formula  system  theory  minimum N-Zr distance between adsorbate N and surface Zr [Å]  largest change in Si-N bond length on adsorption [Å]  largest change in C-N bond length on adsorption [Å]  largest change in Si-C bond length on adsorption [Å]
SiMe3(NMe2) adsorbed on bare monoclinic ZrO2(-111)  coverage 0.75 per nm², intact  r2SCAN+rVV10  2.56  0.075  0.037  -0.010